## Ti3MoN4 (Pm-3m)
r2SCAN results
K: 310 GPa

## half-Heusler DyNiBi, at 300 K
r2SCAN results
cutoff frequency for 50% of the phonon heat transport in 100 nm grains: 76 cm^-1
cutoff frequency for 90% of the phonon heat transport in 100 nm grains: 121 cm^-1

## Ti3GeN2 (P63/mmc)
r2SCAN results
electron–phonon coupling constant λ: 0.53
Σλ_ν/λ for the three lowest phonon branches (ν = 1–3): 10 %
superconducting critical temperature T_c: 3.1 K
T_c^aniso: 3.6 K
Tc (McMillan): 3.6 K
superconducting transition temperature from the Allen–Dynes formula: 3.7 K

## PdSi₃P₂ (No. 1), electron transport
r2SCAN with spin–orbit coupling results
remark: The undoped crystal's own electrons and holes change the coefficient by 10 μV/K or more up to 10¹⁸ per cm³ at 300 K, up to 10¹⁹ at 600 K and up to 10²⁰ at 900 K, and the second set's often at heavier doping and lower temperature too. Those values hang on the gap, and on giving electrons and holes the same relaxation time. r2SCAN usually makes a gap too narrow. HSE06 gives these bands a gap of 0.35 eV
Seebeck coefficient S at T = 300 K and doping concentration 1e+18 cm⁻³: -158 μV K⁻¹
Seebeck coefficient S at T = 300 K and doping concentration 1e+19 cm⁻³: -158 μV K⁻¹
Seebeck coefficient S at T = 300 K and doping concentration 1e+20 cm⁻³: -49 μV K⁻¹

## zirconium vanadium selenide (ZrV₂Se₄) (No. 8)
r2SCAN results
maximum phonon frequency: 286 cm^-1
highest LO phonon frequency at Γ: 281 cm^-1
arithmetic mean of the phonon frequencies: 168 cm^-1
first-moment Debye temperature: 322 K
largest phonon DOS gap: 0 cm^-1
zero-point energy correction: 31.2 meV/atom

## MnInO3 (P63cm)
r2SCAN+U results
E_hull: 0.0 meV/atom
density ρ: 6.24 g cm⁻³

## MgMo2O2(PO4)2 (P-1), at 600 K
r2SCAN+U results
κ_L along a: 2.6 W/mK
lattice thermal conductivity κ_l in the b direction: 4.1 W/mK
c-axis phonon thermal conductivity k_ph: 2.7 W/mK

## NaPO₃NH₃ (monosodium phosphoramidate) (No. 173)
r2SCAN results
average frequency weighted by the Na partial VDOS: 190 cm^-1
average frequency weighted by the P partial VDOS: 618 cm^-1
average frequency weighted by the O partial VDOS: 484 cm^-1
average frequency weighted by the N partial VDOS: 697 cm^-1
average frequency weighted by the H partial VDOS: 1748 cm^-1

## epsilon-indium monoselenide, inner-shell 3d5/2 electrons of In atoms
HSE06 results
binding energy with respect to the top of the valence band: 441.77 eV

## ordered Hg₀.₂₅Cd₀.₇₅Te (No. 215)
r2SCAN+rVV10 results
rms atomic displacement of mercury per Cartesian direction at 0 K: 0.048 Å
rms atomic displacement of cadmium per Cartesian direction at 0 K: 0.049 Å
rms atomic displacement of tellurium per Cartesian direction at 0 K: 0.043 Å

## CaFe₂Sb₂(PO₄)₆ (No. 148)
r2SCAN+U results
remark: without LO-TO splitting
ω_max(Γ): 1258 cm^-1

## Bi₁₄O₁₆(SeO₄)₅ (No. 5)
r2SCAN results
remark: signs depend on the cell's orientation
piezoelectric modulus e34: -0.21 C/m2
piezoelectric modulus e36: -0.05 C/m2